Relaxed structures from a DFT study of a neutral Te atom on Si's site in clean Si(001)-2×1

They can include metastable forms and reference structures, such as a clean host or a free molecule. Learned potentials proposed many of the starting structures, and made any amorphous part.

A slab (H32Si223Te), relaxed in r2SCAN+rVV10 with the first 64 atoms held:
256
Lattice="15.3748 0 0 0 15.3748 0 0 0 32.5" pbc="T T F"
H 1.133 1.922 6
H 2.711 1.922 6
H 4.977 1.922 6
H 6.554 1.922 6
H 8.82 1.922 6
H 10.398 1.922 6
H 12.664 1.922 6
H 14.242 1.922 6
H 1.133 5.766 6
H 2.711 5.766 6
H 4.977 5.766 6
H 6.554 5.766 6
H 8.82 5.766 6
H 10.398 5.766 6
H 12.664 5.766 6
H 14.242 5.766 6
H 1.133 9.609 6
H 2.711 9.609 6
H 4.977 9.609 6
H 6.554 9.609 6
H 8.82 9.609 6
H 10.398 9.609 6
H 12.664 9.609 6
H 14.242 9.609 6
H 1.133 13.453 6
H 2.711 13.453 6
H 4.977 13.453 6
H 6.554 13.453 6
H 8.82 13.453 6
H 10.398 13.453 6
H 12.664 13.453 6
H 14.242 13.453 6
Si 0 1.922 6.968
Si 3.844 1.922 6.968
Si 7.687 1.922 6.968
Si 11.531 1.922 6.968
Si 0 5.766 6.968
Si 3.844 5.766 6.968
Si 7.687 5.766 6.968
Si 11.531 5.766 6.968
Si 0 9.609 6.968
Si 3.844 9.609 6.968
Si 7.687 9.609 6.968
Si 11.531 9.609 6.968
Si 0 13.453 6.968
Si 3.844 13.453 6.968
Si 7.687 13.453 6.968
Si 11.531 13.453 6.968
Si 0 0 8.327
Si 3.844 0 8.327
Si 7.687 0 8.327
Si 11.531 0 8.327
Si 0 3.844 8.327
Si 3.844 3.844 8.327
Si 7.687 3.844 8.327
Si 11.531 3.844 8.327
Si 0 7.687 8.327
Si 3.844 7.687 8.327
Si 7.687 7.687 8.327
Si 11.531 7.687 8.327
Si 0 11.531 8.327
Si 3.844 11.531 8.327
Si 7.687 11.531 8.327
Si 11.531 11.531 8.327
Si 1.922 0.001 9.679
Si 5.765 0 9.688
Si 9.61 0 9.68
Si 13.453 0 9.688
Si 1.922 3.843 9.68
Si 5.765 3.844 9.688
Si 9.609 3.843 9.681
Si 13.453 3.843 9.689
Si 1.922 7.688 9.68
Si 5.765 7.688 9.688
Si 9.61 7.688 9.681
Si 13.453 7.688 9.688
Si 1.922 11.53 9.679
Si 5.765 11.531 9.688
Si 9.609 11.531 9.68
Si 13.453 11.531 9.689
Si 1.922 1.922 11.036
Si 9.609 1.921 11.036
Si 1.922 5.766 11.034
Si 5.765 5.766 11.05
Si 9.609 5.766 11.035
Si 1.922 9.609 11.036
Si 9.609 9.61 11.036
Si 1.922 13.453 11.031
Si 9.609 13.453 11.035
Si 5.765 1.922 11.05
Si 13.454 1.922 11.051
Si 13.454 5.766 11.05
Si 5.764 9.61 11.05
Si 13.454 9.609 11.05
Si 5.764 13.453 11.05
Si 13.454 13.453 11.051
Si 0.01 1.921 12.403
Si 3.835 1.922 12.403
Si 7.695 1.92 12.402
Si 11.523 1.921 12.402
Si 0.01 5.765 12.401
Si 3.834 5.766 12.401
Si 7.696 5.766 12.401
Si 11.523 5.765 12.401
Si 0.009 9.609 12.403
Si 3.834 9.61 12.403
Si 7.695 9.61 12.402
Si 11.523 9.611 12.402
Si 0.012 13.453 12.399
Si 3.832 13.454 12.399
Si 7.696 13.453 12.401
Si 11.523 13.453 12.401
Si 3.824 -0.001 13.76
Si 11.516 -0.001 13.761
Si 0.019 3.844 13.761
Si 3.831 3.845 13.761
Si 7.702 3.843 13.758
Si 11.523 3.844 13.76
Si 0.013 7.686 13.761
Si 3.825 7.687 13.76
Si 7.694 7.687 13.76
Si 11.515 7.688 13.759
Si 0.02 11.533 13.76
Si 3.829 11.534 13.76
Si 7.702 11.532 13.76
Si 11.522 11.533 13.762
Si 0.016 15.372 13.76
Si 7.696 15.373 13.762
Si 5.768 3.843 15.09
Si 9.613 3.84 15.143
Si 13.46 3.843 15.091
Si 5.758 7.688 15.092
Si 9.604 7.691 15.143
Si 13.45 7.688 15.089
Si 5.765 11.539 15.087
Si 9.613 11.535 15.147
Si 13.461 11.538 15.09
Si 5.757 15.368 15.091
Si 9.605 15.371 15.147
Si 13.454 15.367 15.086
Si 1.92 0.001 15.153
Si 1.926 3.844 15.152
Si 1.919 7.687 15.152
Si 1.925 11.531 15.153
Si 5.755 1.918 16.431
Si 13.468 1.913 16.429
Si 5.758 5.764 16.439
Si 13.459 5.767 16.438
Si 5.751 9.618 16.43
Si 13.464 9.613 16.43
Si 5.765 13.451 16.447
Si 13.454 13.455 16.446
Si 1.924 1.924 16.526
Si 9.61 1.92 16.515
Si 1.923 5.766 16.525
Si 9.608 5.765 16.508
Si 1.922 9.608 16.525
Si 9.607 9.611 16.515
Si 1.923 13.453 16.525
Si 9.608 13.453 16.524
Si 3.887 1.923 17.848
Si 7.636 1.903 17.823
Si 11.586 1.898 17.818
Si 15.335 1.922 17.846
Si 3.885 5.764 17.848
Si 7.647 5.765 17.828
Si 11.57 5.765 17.826
Si 15.334 5.768 17.846
Si 3.884 9.611 17.847
Si 7.632 9.633 17.82
Si 11.581 9.626 17.82
Si 15.333 9.609 17.845
Si 3.884 13.449 17.847
Si 7.647 13.451 17.847
Si 11.571 13.454 17.844
Si 15.335 13.458 17.845
Si 3.928 -0.001 19.202
Si 11.607 -0.001 19.21
Si 15.336 0.003 19.21
Si 3.886 3.846 19.213
Si 7.566 3.832 19.171
Si 11.616 3.827 19.162
Si 15.29 3.847 19.204
Si 3.93 7.686 19.206
Si 7.599 7.704 19.163
Si 11.65 7.698 19.17
Si 15.334 7.687 19.21
Si 3.885 11.529 19.213
Si 7.609 11.531 19.212
Si 11.569 11.532 19.203
Si 15.293 11.533 19.199
Si 7.648 15.373 19.206
Si 9.592 3.636 20.292
Si 9.624 7.891 20.293
Si 1.953 0.003 20.439
Si 1.892 3.844 20.441
Si 1.951 7.691 20.44
Si 1.891 11.532 20.439
Si 9.589 11.531 20.448
Si 9.63 15.37 20.449
Si 13.476 0.007 20.687
Si 5.741 3.838 20.706
Si 13.428 3.842 20.697
Si 5.79 7.691 20.701
Si 13.478 7.692 20.701
Si 5.743 11.525 20.693
Si 13.426 11.532 20.675
Si 5.792 15.372 20.682
Te 9.607 5.764 21.72
Si 1.923 1.922 21.775
Si 9.622 1.877 21.828
Si 1.919 5.768 21.769
Si 1.92 9.612 21.776
Si 9.597 9.651 21.828
Si 9.611 13.45 21.776
Si 1.921 13.455 21.771
Si 5.777 1.91 22.096
Si 13.44 1.924 22.102
Si 5.775 5.767 22.111
Si 13.443 5.765 22.107
Si 5.78 9.608 22.109
Si 13.441 9.621 22.089
Si 5.771 13.452 22.088
Si 13.448 13.453 22.079
Si 3.735 1.814 23.321
Si 11.409 1.89 23.346
Si 0.111 2.033 23.319
Si 7.799 2.039 23.346
Si 0.116 5.661 23.321
Si 3.724 5.876 23.32
Si 3.731 9.503 23.321
Si 11.421 9.486 23.343
Si 7.813 9.637 23.35
Si 0.105 9.72 23.319
Si 7.807 13.346 23.316
Si 0.107 13.351 23.314
Si 3.732 13.56 23.316
Si 11.417 13.551 23.314
Si 7.702 5.679 23.549
Si 11.515 5.852 23.544
Si 0.99 0.003 24.055
Si 8.678 0.004 24.054
Si 2.852 3.842 24.058
Si 0.986 7.694 24.062
Si 2.843 11.533 24.052
Si 10.549 11.521 24.058
Si 10.677 3.847 24.421
Si 8.547 7.68 24.426
Si 10.893 0.013 24.717
Si 8.334 11.513 24.724
Si 3.211 -0.001 24.774
Si 0.632 3.845 24.777
Si 8.321 3.818 24.845
Si 3.208 7.691 24.778
Si 10.905 7.709 24.845
Si 0.622 11.537 24.772

A slab (H32Si223Te), relaxed in r2SCAN+rVV10 with the first 64 atoms held:
256
Lattice="15.3748 0 0 0 15.3748 0 0 0 32.5" pbc="T T F"
H 1.133 1.922 6
H 2.711 1.922 6
H 4.977 1.922 6
H 6.554 1.922 6
H 8.82 1.922 6
H 10.398 1.922 6
H 12.664 1.922 6
H 14.242 1.922 6
H 1.133 5.766 6
H 2.711 5.766 6
H 4.977 5.766 6
H 6.554 5.766 6
H 8.82 5.766 6
H 10.398 5.766 6
H 12.664 5.766 6
H 14.242 5.766 6
H 1.133 9.609 6
H 2.711 9.609 6
H 4.977 9.609 6
H 6.554 9.609 6
H 8.82 9.609 6
H 10.398 9.609 6
H 12.664 9.609 6
H 14.242 9.609 6
H 1.133 13.453 6
H 2.711 13.453 6
H 4.977 13.453 6
H 6.554 13.453 6
H 8.82 13.453 6
H 10.398 13.453 6
H 12.664 13.453 6
H 14.242 13.453 6
Si 0 1.922 6.968
Si 3.844 1.922 6.968
Si 7.687 1.922 6.968
Si 11.531 1.922 6.968
Si 0 5.766 6.968
Si 3.844 5.766 6.968
Si 7.687 5.766 6.968
Si 11.531 5.766 6.968
Si 0 9.609 6.968
Si 3.844 9.609 6.968
Si 7.687 9.609 6.968
Si 11.531 9.609 6.968
Si 0 13.453 6.968
Si 3.844 13.453 6.968
Si 7.687 13.453 6.968
Si 11.531 13.453 6.968
Si 0 0 8.327
Si 3.844 0 8.327
Si 7.687 0 8.327
Si 11.531 0 8.327
Si 0 3.844 8.327
Si 3.844 3.844 8.327
Si 7.687 3.844 8.327
Si 11.531 3.844 8.327
Si 0 7.687 8.327
Si 3.844 7.687 8.327
Si 7.687 7.687 8.327
Si 11.531 7.687 8.327
Si 0 11.531 8.327
Si 3.844 11.531 8.327
Si 7.687 11.531 8.327
Si 11.531 11.531 8.327
Si 1.922 0 9.681
Si 5.765 0 9.688
Si 9.609 0 9.681
Si 13.453 0 9.687
Si 1.922 3.843 9.681
Si 5.766 3.843 9.688
Si 9.61 3.843 9.681
Si 13.453 3.843 9.688
Si 1.922 7.687 9.68
Si 5.765 7.687 9.687
Si 9.609 7.687 9.681
Si 13.453 7.688 9.688
Si 1.922 11.532 9.681
Si 5.766 11.532 9.688
Si 9.61 11.532 9.681
Si 13.453 11.531 9.688
Si 1.921 1.921 11.037
Si 5.765 1.921 11.05
Si 9.61 1.922 11.037
Si 13.453 1.92 11.049
Si 1.92 5.765 11.036
Si 5.765 5.765 11.048
Si 9.611 5.765 11.036
Si 13.453 5.766 11.049
Si 1.92 9.61 11.036
Si 5.766 9.61 11.049
Si 9.611 9.61 11.036
Si 13.453 9.609 11.049
Si 1.921 13.454 11.037
Si 5.765 13.454 11.05
Si 9.61 13.453 11.037
Si 13.453 13.454 11.049
Si 0.007 1.919 12.402
Si 3.835 1.919 12.402
Si 7.695 1.919 12.401
Si 11.525 1.919 12.402
Si 0.007 5.764 12.402
Si 3.835 5.764 12.4
Si 7.696 5.763 12.4
Si 11.524 5.765 12.402
Si 0.007 9.61 12.402
Si 3.835 9.611 12.4
Si 7.696 9.611 12.4
Si 11.524 9.61 12.403
Si 0.006 13.456 12.402
Si 3.835 13.456 12.402
Si 7.695 13.455 12.401
Si 11.524 13.455 12.402
Si 0.014 0 13.765
Si 3.833 0 13.765
Si 7.703 0 13.763
Si 11.522 0 13.765
Si 0.005 3.841 13.76
Si 3.826 3.842 13.758
Si 7.698 3.842 13.759
Si 11.522 3.842 13.759
Si 0.011 7.687 13.761
Si 3.831 7.688 13.756
Si 7.706 7.687 13.755
Si 11.525 7.688 13.762
Si 0.004 11.533 13.76
Si 3.826 11.533 13.759
Si 7.698 11.532 13.76
Si 11.521 11.533 13.76
Si 5.769 0 15.097
Si 9.612 0 15.149
Si 13.455 0 15.1
Si 1.915 3.833 15.14
Si 5.761 3.834 15.09
Si 9.61 3.833 15.14
Si 13.45 3.842 15.101
Si 1.924 7.687 15.144
Si 5.77 7.687 15.083
Si 9.613 7.687 15.144
Si 13.456 7.687 15.101
Si 1.914 11.542 15.14
Si 5.761 11.541 15.09
Si 9.61 11.542 15.14
Si 13.45 11.532 15.101
Si 1.925 0 15.15
Si 5.765 1.92 16.45
Si 13.451 1.92 16.449
Si 5.765 5.765 16.426
Si 13.455 5.765 16.45
Si 5.765 9.61 16.426
Si 13.454 9.609 16.449
Si 1.919 1.92 16.523
Si 9.611 1.92 16.523
Si 1.901 5.758 16.504
Si 9.629 5.758 16.504
Si 1.901 9.617 16.505
Si 9.629 9.617 16.505
Si 1.918 13.455 16.523
Si 5.765 13.455 16.451
Si 9.611 13.455 16.522
Si 13.451 13.454 16.45
Si 3.882 1.914 17.844
Si 7.648 1.915 17.844
Si 11.568 1.92 17.847
Si 15.334 1.919 17.845
Si 3.876 5.714 17.809
Si 7.655 5.713 17.81
Si 3.876 9.66 17.81
Si 7.654 9.663 17.81
Si 3.881 13.461 17.844
Si 7.649 13.461 17.844
Si 11.568 13.454 17.847
Si 15.334 13.455 17.846
Si 11.573 5.759 17.85
Si 15.335 5.763 17.853
Si 11.573 9.615 17.85
Si 15.335 9.611 17.853
Si 3.676 7.687 19.051
Si 7.819 7.688 19.054
Si 3.874 0 19.215
Si 7.616 0.001 19.216
Si 11.564 0 19.206
Si 15.302 0 19.208
Si 3.902 3.828 19.218
Si 7.666 3.828 19.218
Si 11.604 3.839 19.21
Si 15.333 3.839 19.205
Si 11.589 7.688 19.2
Si 15.298 7.687 19.213
Si 3.902 11.546 19.218
Si 7.666 11.548 19.218
Si 11.604 11.535 19.211
Si 15.333 11.535 19.206
Si 1.896 -0.001 20.463
Si 9.589 0.001 20.459
Si 1.93 3.829 20.459
Si 9.637 3.831 20.469
Si 1.867 7.686 20.517
Si 9.641 7.689 20.494
Si 1.93 11.541 20.46
Si 9.638 11.543 20.469
Si 5.739 0.001 20.681
Si 13.426 -0.001 20.671
Si 5.791 3.791 20.67
Si 13.476 3.842 20.68
Te 5.737 7.688 20.714
Si 13.433 7.687 20.69
Si 13.476 11.532 20.68
Si 5.791 11.586 20.669
Si 1.915 1.916 21.794
Si 9.605 1.913 21.799
Si 1.93 5.732 21.801
Si 9.614 5.748 21.793
Si 1.932 9.638 21.805
Si 9.612 9.628 21.796
Si 1.915 13.456 21.792
Si 9.606 13.463 21.797
Si 5.761 1.898 22.112
Si 13.449 1.916 22.073
Si 13.453 5.762 22.081
Si 13.453 9.613 22.082
Si 5.76 13.478 22.112
Si 13.45 13.457 22.073
Si 5.783 5.528 22.278
Si 5.784 9.849 22.277
Si 0.098 1.813 23.316
Si 7.803 1.809 23.336
Si 3.717 2.022 23.329
Si 11.427 2.019 23.317
Si 11.422 5.67 23.325
Si 0.111 5.844 23.319
Si 0.111 9.528 23.321
Si 11.422 9.709 23.326
Si 3.717 13.351 23.329
Si 11.427 13.36 23.316
Si 0.099 13.557 23.313
Si 7.804 13.568 23.335
Si 3.689 5.625 23.379
Si 7.856 5.863 23.371
Si 7.854 9.515 23.375
Si 3.692 9.745 23.382
Si 2.837 -0.001 24.043
Si 10.554 0.003 24.051
Si 0.967 3.823 24.064
Si 8.693 3.818 24.081
Si 2.909 7.685 24.101
Si 10.554 7.69 24.07
Si 0.967 11.546 24.066
Si 8.693 11.559 24.082
Si 0.671 7.684 24.721
Si 8.34 0 24.789
Si 3.18 3.802 24.826
Si 10.917 3.839 24.765
Si 8.334 7.687 24.832
Si 10.916 11.541 24.764
Si 3.182 11.569 24.825
Si 0.621 15.371 24.758

A slab (H32Si223Te), relaxed in r2SCAN+rVV10 with the first 64 atoms held:
256
Lattice="15.3748 0 0 0 15.3748 0 0 0 32.5" pbc="T T F"
H 1.133 1.922 6
H 2.711 1.922 6
H 4.977 1.922 6
H 6.554 1.922 6
H 8.82 1.922 6
H 10.398 1.922 6
H 12.664 1.922 6
H 14.242 1.922 6
H 1.133 5.766 6
H 2.711 5.766 6
H 4.977 5.766 6
H 6.554 5.766 6
H 8.82 5.766 6
H 10.398 5.766 6
H 12.664 5.766 6
H 14.242 5.766 6
H 1.133 9.609 6
H 2.711 9.609 6
H 4.977 9.609 6
H 6.554 9.609 6
H 8.82 9.609 6
H 10.398 9.609 6
H 12.664 9.609 6
H 14.242 9.609 6
H 1.133 13.453 6
H 2.711 13.453 6
H 4.977 13.453 6
H 6.554 13.453 6
H 8.82 13.453 6
H 10.398 13.453 6
H 12.664 13.453 6
H 14.242 13.453 6
Si 0 1.922 6.968
Si 3.844 1.922 6.968
Si 7.687 1.922 6.968
Si 11.531 1.922 6.968
Si 0 5.766 6.968
Si 3.844 5.766 6.968
Si 7.687 5.766 6.968
Si 11.531 5.766 6.968
Si 0 9.609 6.968
Si 3.844 9.609 6.968
Si 7.687 9.609 6.968
Si 11.531 9.609 6.968
Si 0 13.453 6.968
Si 3.844 13.453 6.968
Si 7.687 13.453 6.968
Si 11.531 13.453 6.968
Si 0 0 8.327
Si 3.844 0 8.327
Si 7.687 0 8.327
Si 11.531 0 8.327
Si 0 3.844 8.327
Si 3.844 3.844 8.327
Si 7.687 3.844 8.327
Si 11.531 3.844 8.327
Si 0 7.687 8.327
Si 3.844 7.687 8.327
Si 7.687 7.687 8.327
Si 11.531 7.687 8.327
Si 0 11.531 8.327
Si 3.844 11.531 8.327
Si 7.687 11.531 8.327
Si 11.531 11.531 8.327
Si 1.922 0 9.681
Si 5.766 0 9.688
Si 9.61 0 9.681
Si 13.453 0 9.686
Si 1.922 3.843 9.681
Si 5.766 3.843 9.688
Si 9.609 3.843 9.681
Si 13.453 3.843 9.688
Si 1.922 7.687 9.681
Si 5.766 7.687 9.687
Si 9.61 7.688 9.681
Si 13.453 7.687 9.688
Si 1.921 11.532 9.681
Si 5.765 11.532 9.688
Si 9.609 11.532 9.681
Si 13.453 11.531 9.688
Si 1.921 1.922 11.037
Si 5.766 1.921 11.05
Si 9.61 1.921 11.037
Si 13.453 1.92 11.048
Si 1.92 5.765 11.036
Si 5.766 5.766 11.049
Si 9.611 5.765 11.036
Si 13.453 5.765 11.049
Si 1.92 9.61 11.036
Si 5.766 9.61 11.048
Si 9.611 9.61 11.036
Si 13.453 9.609 11.049
Si 1.921 13.453 11.037
Si 5.766 13.454 11.05
Si 9.61 13.454 11.037
Si 13.453 13.454 11.049
Si 0.007 1.919 12.402
Si 3.836 1.92 12.401
Si 7.696 1.919 12.401
Si 11.525 1.919 12.402
Si 0.007 5.765 12.402
Si 3.835 5.764 12.399
Si 7.696 5.764 12.4
Si 11.524 5.765 12.402
Si 0.007 9.61 12.402
Si 3.835 9.612 12.399
Si 7.696 9.611 12.4
Si 11.524 9.61 12.403
Si 0.007 13.455 12.402
Si 3.836 13.456 12.401
Si 7.696 13.456 12.401
Si 11.525 13.456 12.402
Si 0.009 0 13.765
Si 3.828 0.001 13.763
Si 7.698 0 13.765
Si 11.518 0 13.765
Si 0.009 3.841 13.759
Si 3.832 3.842 13.759
Si 7.705 3.842 13.758
Si 11.527 3.841 13.759
Si 0.006 7.687 13.761
Si 3.825 7.688 13.755
Si 7.701 7.687 13.756
Si 11.52 7.688 13.761
Si 0.009 11.533 13.759
Si 3.832 11.533 13.759
Si 7.705 11.533 13.758
Si 11.527 11.534 13.759
Si 1.919 0 15.15
Si 5.762 0 15.097
Si 13.45 0 15.1
Si 1.921 3.833 15.14
Si 5.77 3.834 15.089
Si 9.617 3.833 15.14
Si 13.456 3.842 15.101
Si 1.918 7.687 15.144
Si 5.761 7.688 15.082
Si 9.607 7.687 15.144
Si 13.45 7.687 15.101
Si 1.921 11.542 15.14
Si 5.77 11.541 15.089
Si 9.617 11.542 15.14
Si 13.456 11.533 15.101
Si 9.606 0 15.15
Si 5.766 5.765 16.425
Si 13.452 5.765 16.449
Si 5.766 9.61 16.426
Si 13.451 9.61 16.45
Si 5.766 13.455 16.449
Si 13.454 13.454 16.45
Si 1.92 1.92 16.522
Si 5.766 1.92 16.45
Si 9.613 1.92 16.523
Si 13.454 1.92 16.451
Si 1.901 5.758 16.504
Si 9.63 5.758 16.504
Si 1.901 9.617 16.504
Si 9.63 9.617 16.504
Si 1.92 13.455 16.523
Si 9.613 13.455 16.523
Si 3.882 1.914 17.843
Si 7.65 1.915 17.843
Si 11.571 1.919 17.847
Si 15.338 1.92 17.847
Si 3.877 5.712 17.808
Si 7.655 5.715 17.809
Si 3.876 9.662 17.808
Si 7.655 9.66 17.808
Si 3.882 13.46 17.843
Si 7.65 13.461 17.843
Si 11.571 13.456 17.846
Si 15.337 13.455 17.847
Si 11.572 5.763 17.853
Si 15.332 5.76 17.851
Si 11.571 9.612 17.854
Si 15.332 9.616 17.85
Si 3.711 7.687 19.052
Si 7.855 7.688 19.05
Si 3.915 0 19.214
Si 7.657 0 19.214
Si 11.603 0 19.21
Si 15.341 0 19.207
Si 3.864 3.827 19.217
Si 7.63 3.829 19.217
Si 11.574 3.839 19.206
Si 15.302 3.84 19.211
Si 11.609 7.687 19.213
Si 15.316 7.688 19.2
Si 3.864 11.547 19.217
Si 7.63 11.546 19.217
Si 11.573 11.536 19.206
Si 15.301 11.536 19.211
Si 1.942 0.001 20.459
Si 9.634 0 20.463
Si 1.893 3.833 20.469
Si 9.601 3.832 20.46
Si 1.89 7.688 20.493
Si 9.664 7.687 20.515
Si 1.893 11.544 20.469
Si 9.601 11.545 20.459
Si 5.792 0 20.679
Si 13.479 0.001 20.673
Si 5.74 3.791 20.667
Si 13.43 3.841 20.682
Te 5.792 7.687 20.712
Si 13.473 7.687 20.69
Si 13.43 11.534 20.682
Si 5.739 11.583 20.667
Si 1.926 1.913 21.796
Si 9.615 1.917 21.793
Si 1.918 5.749 21.796
Si 9.6 5.735 21.804
Si 1.918 9.627 21.794
Si 9.6 9.641 21.801
Si 1.926 13.463 21.798
Si 9.614 13.458 21.795
Si 5.771 1.899 22.107
Si 13.456 1.917 22.076
Si 13.454 5.762 22.083
Si 13.453 9.613 22.082
Si 5.77 13.476 22.108
Si 13.456 13.459 22.077
Si 5.746 5.528 22.276
Si 5.746 9.847 22.276
Si 3.73 1.811 23.332
Si 11.431 1.817 23.316
Si 0.108 2.013 23.316
Si 7.811 2.025 23.328
Si 0.109 5.666 23.327
Si 11.42 5.847 23.321
Si 11.418 9.531 23.318
Si 0.109 9.705 23.325
Si 0.106 13.359 23.318
Si 7.81 13.352 23.329
Si 3.729 13.564 23.333
Si 11.431 13.562 23.317
Si 7.84 5.629 23.379
Si 3.676 5.863 23.373
Si 3.675 9.513 23.373
Si 7.84 9.748 23.378
Si 8.685 0.001 24.044
Si 2.841 3.818 24.082
Si 10.561 3.828 24.065
Si 0.977 7.686 24.071
Si 8.621 7.688 24.101
Si 2.839 11.558 24.083
Si 10.562 11.551 24.065
Si 0.99 15.373 24.05
Si 10.86 7.69 24.719
Si 3.205 0 24.786
Si 10.9 0.003 24.757
Si 0.617 3.834 24.762
Si 8.346 3.806 24.824
Si 3.197 7.688 24.833
Si 0.614 11.537 24.762
Si 8.347 11.57 24.825
